{"formula": "indium(III) arsenide", "case": "K at an interstitial site", "xc": "HSE06", "remark": "a lower state may be missing; this method missed its lab check", "maximum stable charge state [e]": 1, "lowest stable defect charge state [e]": 0.00}
{"formula": "cubic BAs", "sg": "F-43m", "case": "P on B's site", "xc": "r2SCAN with HSE06 band edges", "maximum stable charge state [e]": 2, "lowest stable defect charge state [e]": 0.00}
{"formula": "silicon carbodiimide nitride", "sg": "#41", "case": "Cl at an interstitial site", "xc": "DD-RSH-CAM", "remark": "a lower state may be missing; this method missed its lab check", "maximum stable charge state [e]": 1, "lowest stable defect charge state [e]": -1}
{"formula": "zinc-blende GeSi", "case": "substitutional Zn impurity at the Si site", "xc": "DD-RSH-CAM", "remark": "a further charge may be stable", "maximum stable charge state [e]": 0.00, "lowest stable defect charge state [e]": -2}
{"formula": "tetragonal lead titanium oxide", "sg": "#99", "case": "substitutional Ga impurity at the Pb site", "xc": "HSE06", "remark": "not checked against measurements", "maximum stable charge state [e]": 1, "lowest stable defect charge state [e]": -1}
{"formula": "gallium(III) antimonide", "case": "Ti at an interstitial site", "xc": "HSE06", "remark": "a lower state may be missing; a charge may not be stable; a further charge may be stable; this method missed its lab check", "maximum stable charge state [e]": 2}
{"formula": "cadmoselite (cadmium(II) selenide)", "case": "substitutional Sn impurity at the Cd site", "xc": "HSE06", "remark": "a further charge may be stable", "maximum stable charge state [e]": 2, "lowest stable defect charge state [e]": 0.00}
{"formula": "YAG (yttrium aluminum garnet)", "case": "B at an interstitial site", "xc": "HSE06", "remark": "a lower state may be missing; a further charge may be stable; this method missed its lab check", "maximum stable charge state [e]": 3, "lowest stable defect charge state [e]": -1}
{"formula": "germanium", "case": "K substitutional", "xc": "DD-RSH-CAM", "remark": "a further charge may be stable; this method missed its lab check", "maximum stable charge state [e]": 0.00}
{"formula": "indium(III) nitride", "case": "substitutional Ti impurity at the In site", "xc": "HSE06", "remark": "a further charge may be stable; this method missed its lab check", "maximum stable charge state [e]": 1, "lowest stable defect charge state [e]": 0.00}
{"formula": "h-boron nitride", "case": "substitutional Y impurity at the B site", "xc": "r2SCAN+rVV10 with HSE06 band edges", "maximum stable charge state [e]": 1, "lowest stable defect charge state [e]": -1}
{"formula": "beta-trisilicon tetranitride", "case": "substitutional Sc impurity at the Si site", "xc": "HSE06", "remark": "a further charge may be stable; not checked against measurements", "maximum stable charge state [e]": 0.00}